{"compound": "Al(N(CH₃)₂)3* + TiBr₄* → Al(N(CH₃)₂)3Br* + TiBr₃* on the Al-terminated γ-TiAl(110) surface", "method": "r2SCAN+rVV10//rev-vdW-DF2", "remark": "the same calculation in rev-vdW-DF2 missed its lab check; the energy of spin polarization is rev-vdW-DF2's; the program warned about an electronic state; the slab's lower magnetic state isn't used", "reaction barrier referenced to the separately adsorbed reactants [eV]": 1.03}
{"compound": "Al/Ir-terminated IrAl(110) surface with adsorbed CpAl(N(CH₃)₂)2", "method": "detailed balance with unit sticking on optB88-vdW//rev-vdW-DF2", "remark": "the same calculation in rev-vdW-DF2 missed its lab check on binding energies", "log₁₀ of the desorption rate coefficient in s⁻¹ at 200 °C": -14.0, "log₁₀ of the desorption rate coefficient in s⁻¹ at 300 °C": -7.8, "log₁₀ of the desorption rate coefficient in s⁻¹ at 400 °C": -3.5}
{"compound": "aqueous-phase scission of the silicon–nitrogen bond in Si(OH)₃-NHSi(CH₃)₃ (a molecular model for SiCN) by the HF₂⁻ ion", "system": "1 M etchant, 3 more waters treated explicitly, associative channel", "method": "r2SCAN-D4/SMD//B3LYP-D4", "remark": "this method missed its lab check; ωB97M-V's Si-N barriers are far below those from measured etch rates", "ΔG‡ at 25 °C (maximum rise in G from the reactants or any prior minimum) [kJ/mol]": 38.1, "per-bond log10 TST rate (rate in s⁻¹) for 1 M etchant at T = 25 °C": 6.1}
{"compound": "the reaction Ti(N(CH3)2)2Cl2* + AlH2* → Ti(N(CH3)2)2Cl* + AlH2Cl* on Al-terminated Al3Ti(110)", "method": "harmonic transition-state theory on RPBE//rev-vdW-DF2", "base-10 logarithm of the per-site forward rate constant in s⁻¹ at 200 °C and unit coverages": 7.8, "base-10 logarithm of the per-site forward rate constant in s⁻¹ at 300 °C and unit coverages": 8.7, "base-10 logarithm of the per-site forward rate constant in s⁻¹ at 400 °C and unit coverages": 9.4, "log10 of the backward rate constant in site⁻¹ s⁻¹ at 300 °C and unit coverages": 3.0}
{"compound": "AbBcA BaCcB-stacked α-In₂Se₃ bilayer with the fourfold-coordinated sides facing outward", "system": "under +1% biaxial strain, stacking listed bottom to top, anions in uppercase", "method": "optB86b-vdW", "remark": "not checked against measurements; sensitive to the choice of valence shells", "interlayer separation measured between the facing planes of atoms [Å]": 2.899}
{"compound": "aqueous [Cu(CH2N5)(H2O)5]⁺", "system": "octahedral, doublet, ligand bound by 1 ring N; ligand, in any protonation state: 5-aminotetrazolate", "method": "ωB97M-V/SMD//B3LYP-D4 with no outer waters", "intrinsic atomic orbital (IAO) charge of the Cu atom [e]": 1.43, "intrinsic atomic orbital charge on the 5-aminotetrazolate ligand [e]": -0.70, "average net charge per water ligand from IAO population analysis [e]": 0.06, "net atomic charge of the most positive H from IAO population analysis [e]": 0.441, "atomic spin population of copper": 0.77}
{"compound": "gaseous NMe2Pr", "system": "name: N,N-dimethylpropylamine", "method": "ωB97X-D3(BJ)", "zero-point energy [eV]": 4.863}
{"compound": "amorphous SiO2 with 4.1 OH per nm²", "system": "(cyclopentadienyl)tris(dimethylamido)hafnium adsorbed on a full inhibitor layer of methanesulfonic acid (bound by MeSO3H + OH* → CH3SO3* + H2O; 3.4 per nm²), less one molecule per cell,, 1.45 nm² cell", "method": "HSE06-D3(BJ)//r2SCAN+rVV10", "remark": "not checked against measurements; one patch of a glass that a learned potential made; the slab has a lower form", "adsorption energy for molecular (undissociated) adsorption, negative if favorable [eV]": -0.87}
{"compound": "the gas-phase ion-pair formation e⁻ + SiCl3Br → SiCl3⁺ + Br⁻ + e⁻", "method": "CCSD(T)//ωB97X-D3(BJ)", "remark": "not checked against measurements", "thermodynamic threshold energy at 0 K [eV]": 8.48}
{"compound": "In–Ta pair (neutral atoms, isolated)", "system": "lowest electronic state identified", "method": "scalar-relativistic r2SCAN", "highest occupied molecular orbital energy at a separation of 0.4 Å [eV]": -4.64, "highest occupied molecular orbital energy at a separation of 0.45 Å [eV]": -4.35, "highest occupied molecular orbital energy at a separation of 0.5 Å [eV]": -3.99, "highest occupied molecular orbital energy at a separation of 0.6 Å [eV]": -3.78, "highest occupied molecular orbital energy at a separation of 0.7 Å [eV]": -4.35, "highest occupied molecular orbital energy at a separation of 0.8 Å [eV]": -3.81}
{"compound": "isolated Rh adatom at an Cu-alloyed A-type step edge on Rh(111) (Cu in alternate edge sites)", "method": "transition-state theory on r2SCAN+rVV10 with PBEsol's prefactor", "remark": "this method missed its lab check on barriers; the slab's magnetism may be an artefact; the added element's arrangement is assumed", "terrace diffusion hop rate per path at 25 °C [s⁻¹]": 3.6e+08, "terrace diffusion hop rate per path at 100 °C [s⁻¹]": 2.1e+09, "terrace diffusion hop rate per path at 250 °C [s⁻¹]": 1.6e+10, "terrace diffusion hop rate per path at 400 °C [s⁻¹]": 5e+10}
{"compound": "lone Ru ad-atom directly on AlN(101̄0), with no layer in between", "method": "HSE06+D3(BJ)//r2SCAN+rVV10", "remark": "the same calculation in r2SCAN+rVV10 missed its lab check on metal adatoms; functionals disagree on its spin", "adatom adsorption energy, E_ads = E(slab+atom) − E(slab) − E(atom) [eV]": -2.959}
{"compound": "R3m InGaZnO₄ with Be substituted for 6.25% of the Zn atoms (7.7×10²⁰ cm⁻³)", "system": "ordered uncharged dopants in a crystal with separate gallium and zinc layers, r2SCAN-optimized lattice of the undoped material, spin-orbit effects ignored", "method": "r2SCAN meta-GGA", "remark": "not checked against measurements", "VBM energy of the doped crystal relative to the pristine VBM, after alignment at the host cores [eV]": -0.033, "Bloch spectral weight of the VB edge [%]": 88, "VBM weight on Be [%]": 0.1, "CBM energy of the doped crystal relative to the pristine CBM, after alignment at the host cores [eV]": 0.007, "spectral weight retained by the conduction band edge [%]": 100, "proportion of the CBM wavefunction residing on Be [%]": 0.3}
{"compound": "H₃PO₄-promoted hydrolytic cleavage of the Si(NH₂)₂-NH bond (Si–N) in cyclic Si(NH₂)₂NH(SiH₂NH)₂ (a cluster model for silicon nitride) in water", "system": "1 M etchant, 3 more waters treated explicitly, associative channel", "method": "ωB97M-V/C-PCM//B3LYP-D4", "remark": "this method missed its lab check; the change with temperature is unreliable; another path, with a much lower barrier, may be taken instead; ωB97M-V's Si-N barriers are far below those from measured etch rates", "per-bond log10 TST rate (rate in s⁻¹) for 1 M etchant at T = 80 °C": 4.6, "per-bond log10 TST rate (rate in s⁻¹) for 1 M etchant at T = 160 °C": 4.1}
{"compound": "WSi₂ (tungsten silicide)", "system": "(110)-oriented surface, C11b structure, unreconstructed", "method": "RPBE on rescaled PBEsol geometries", "remark": "not checked against measurements", "surface formation energy [J m⁻²]": 2.13}
{"compound": "vacuum-separated ZrO₂ (001) slab containing 6 cation planes and constructed from the non-centrosymmetric orthorhombic structure (space group Pca2_1)", "system": "polar axis along c, NH substituted for O, 2 per face per 27 Å² cell, face polarity as cut", "method": "LDA on r2SCAN+rVV10 geometries", "remark": "not checked against measurements; the film left that phase as it relaxed, and what it became depends on the search; rough, as the bare film leaves this phase", "E(products) − E(reactants) per O replaced by NH when the bare slab reacts with NH₃ and liberates H₂O [eV]": 0.926}
{"compound": "polar orthorhombic (Pca21) Hf0.5Zr0.5O2 with Ge on 6.25% of the cation sites and uncompensated vacancies on 3.12% of the O sites", "system": "stress-free, one quasi-random Hf15Zr15Ge2O62 cell, single domain, axis 1 the long one and 3 along the polarization as counted from fluorite", "method": "DFT-LDA", "remark": "not checked against measurements", "elastic modulus C11 [GPa]": 322, "elastic modulus C22 [GPa]": 331, "elastic modulus C33 [GPa]": 307, "elastic modulus C23 [GPa]": 90, "elastic modulus C13 [GPa]": 72, "elastic modulus C12 [GPa]": 109}
{"compound": "gaseous Ru(Me-amd)2⁻", "system": "doublet, anion of: bis(N,N'-dimethylacetamidinato)ruthenium", "method": "ωB97X-D3(BJ)", "remark": "more diffuse functions might bind the anion more", "Hirshfeld charge on Ru [e]": 0.07, "Hirshfeld charge on each N,N'-dimethylacetamidinato ligand [e]": -0.53, "Ru Hirshfeld spin population": 0.95, "Hirshfeld spin population on each N,N'-dimethylacetamidinato ligand": 0.03}
{"compound": "the reaction CCHCHCHO* → CCHCCHO* + H* on Mo(321)", "method": "optB88-vdW//rev-vdW-DF2", "remark": "not checked against measurements", "reaction energy E_rxn, non-interacting separate adsorbates [eV]": -0.48}
{"compound": "a-InGaZnO (In:Ga:Zn = 4:2:3)", "system": "O atom (bonded to 2 In and 2 Zn; 3.37 Å from the defect) at an O vacancy (charge +2; the missing O was bonded to 1 Ga and 2 Zn; nearest metals Zn at 2.0 Å, Ga at 2.1 Å, Zn at 2.3 Å, In at 3.5 Å and Ga at 3.6 Å)", "method": "r2SCAN meta-GGA", "remark": "not checked against measurements; a learned potential made the glass; without the cell's charged background, about 0.2 eV higher per unit of positive charge; with the core hole its sign may differ", "O 1s XPS binding energy shift (initial-state approximation) referenced to the mean of all O sites in the defect-free film [eV]": 0.20, "O 1s binding energy shift in the initial-state approximation, relative to the same atom without the defect [eV]": 0.13}
{"compound": "LuAuIn intermetallic", "space_group": "P6̄2m", "system": "geometry optimized at the r²SCAN level", "method": "r2SCAN + Boltzmann transport with a constant mean free path", "remark": "this method missed its lab check; so anisotropic that a polycrystal's value can lie far from the mean", "low-field ordinary Hall constant at 295 K for a field applied along the a direction (positive if hole-like) [×10⁻¹⁰ m³/C]": 2.74, "low-field ordinary RH (295 K, H ∥ c) [×10⁻¹⁰ m³/C]": 51.1, "orientationally averaged weak-field ordinary Hall coefficient at 295 K [×10⁻¹⁰ m³/C]": 18.9}
{"compound": "the reaction CH3C(N)NC(CH2)CH2O* + O* → CH3C(N)NC(CH2)CHO* + OH* on Cu(111)", "method": "r2SCAN+rVV10//rev-vdW-DF2", "remark": "the same calculation in rev-vdW-DF2 missed its lab check", "reaction barrier referenced to the separately adsorbed reactants [eV]": 1.30}
{"compound": "Hf₂Si₂O₅N₂ with an amorphous structure", "system": "reaction Si-O + H2O → Si-OH + H-O of one molecule with one Si-O bond, scission of a representative 1.7 Å Si–O bond, attacked Si attached to 3 O and 1 N, leaving-group O to 2 Si and 1 Hf at 121° and 127° relative to the scissile bond", "method": "PBE0-D3(BJ) on r2SCAN+rVV10 geometries", "remark": "barely checked against measurements; a learned potential made the glass; other bonds change too; probably about 0.2 eV too low, to judge by coupled cluster on molecules; the search is unsure in glasses with a metal", "ETS (vs. free gas + empty glass) [eV]": 2.23}
{"compound": "wurtzite ZnO", "space_group": "P6₃mc", "system": "Fe at the Zn position (Fe_Zn), most stable configuration of each charge state", "method": "DD-r2SCAN", "remark": "not checked against measurements", "P_min (q = 0), lowest principal value of the elastic dipole tensor Pij (P > 0 for expansion) [eV]": 1.1, "intermediate principal elastic dipole component, charge 0 (sign convention: positive = expansive) [eV]": 1.2, "largest principal value of the elastic dipole tensor in charge state 0 (positive for lattice expansion) [eV]": 2.5}